According to r2SCAN on r2SCAN+rVV10 geometries, a surface Ir atom (bonded to 9 Ir, and to F of the adsorbate; level with the adsorbate-free surface's top heavy atom) beside reacted SF4 (split into F3S (on Ir) and F (on Ir)) on Ir(111) (clean surface) (adsorption density 0.98 nm⁻²) (remark: other products may be lower) has a Bader charge of Ir (ground state) of 0.32 e and a Bader charge of Ir (with the core hole, counting its charge) of 0.13 e.